At the DFT-HSE06 level, N on As's site next to Sn on Ga's site in zinc-blende GaAs (F-43m) (charge 0, spin 1/2, about C3v symmetry, nucleus: Sn with 1 N at 2.37 Å and 3 As at 2.67 to 2.68 Å, part of the defect, 2.37 Å from the atom with the most spin) (remark: the isotropic part lacks core polarization) shows a smallest-magnitude principal value of the ¹¹⁹Sn hyperfine tensor of -8514 MHz, an A(¹¹⁹Sn) principal value (middle in magnitude) of -8514 MHz and a largest-magnitude principal value of the ¹¹⁹Sn hyperfine tensor of -8596 MHz.